Within r2SCAN+D4, the GaAlP2 (0001) surface (space group R-3m) (12.9 Å thick film) is found to have a surface energy of 1.74 J/m².
Within rev-vdW-DF2, SrGe2As2 (space group R-3m) is found to have a computed electronic band gap of 0.00 eV.
IrPt5Pd4Si5 (space group C2) (close pair) was studied in r2SCAN, where its DOS within ~0.4 eV of EF equals 0.314 states/eV per atom.
Within r2SCAN-L, Y5Si3 (space group P63/mcm) is found to have a DOS within ~0.4 eV of EF of 0.602 states/eV per atom.